A surface Zr atom (bonded to 6 O, and to Cl of the adsorbate; 1.5 Å below the adsorbate-free surface's top heavy atom; one of 2 alike) beside intact adsorbed MoOCl4 on hydroxylated monoclinic ZrO2(-111), with 4.5 bridging OH per nm² (coverage 0.75 per nm²) was studied in PBEsol ΔSCF on r2SCAN+rVV10 geometries (remark: its lab check passed, but had no case like this; its calibration, in a metal, may not carry over; a bond of the surface opens; less sure for a transition metal in a compound), where its Zr 3d5/2 core ionization energy (relative to the vacuum level of the surface with no adsorbate, calibrated using one experimental peak) equals 185.85 eV.